Computed values

Compound & Space group & Case & Functional & Result \\
\hline
LaIrFeB2 & I-4m2 & - & HISS & calculated VBM–CBM gap 0.0 eV \\
Nb-Cu compound NbCu8 & I4/mmm & - & r²SCAN & ρ_calc 8.974 g/cm³; mean distance to the closest neighbouring atom 2.538 Å; a-axis length 7.875 Å; unit cell dimension c 3.588 Å; Cu-site bond length averaged over the 12 nearest neighbours 2.592 Å \\
thallium nickel selenide (Tl2Ni3Se4) & Fmmm & - & GGA-PBEsol & ΔEf -0.3 eV atom⁻¹ \\
Eu-Ni-Ga compound EuNi2Ga & P63/mmc & - & HSE & transverse elastic wave velocity in the polycrystal 1.870 km/s; θD^el 234.4 K \\
HgGeH6 & Fm-3m & - & LDA & mean density of states in a window of roughly ±0.2 eV centred on EF 0.124 states/eV per atom \\
Sc2SeTe2 & R3m & +2.4% biaxial strain in the (0001) plane, other dimensions held & rev-vdW-DF2 & harmonic average of the effective mass of holes over crystal directions 0.295 m_e; E_strain 9.235 meV per atom; average in-plane stress (tensile positive) 2.214 GPa \\
LuSeH & P-6m2 & - & BEEF-vdW & photon energy at which the absorption coefficient reaches 10 μm⁻¹ 3.118 eV; optical reflectance for 589 nm light 29.90 %; refractive index at 589 nm 3.413; extinction coefficient k at 589 nm 0.044; refractive index at 193 nm 1.937; extinction coefficient k at 193 nm 2.382 \\
In4GeBi2Te & I-42m & on the lattice of In4GeSb2Te & BLYP & calculated VBM–CBM gap 0.0 eV \\